Calculated properties

AgPo [P63/mmc] (slab: large) was studied in RPBE, where its adsorption energy of atomic sulfur at the GGA-RPBE level equals 0.49 eV.

Within RPBE, Ni$_{18}$SiSb$_{17}$ [Cm, monoclinic] is found to have an adsorption energy of atomic sulfur at the GGA-RPBE level of -1.23 eV.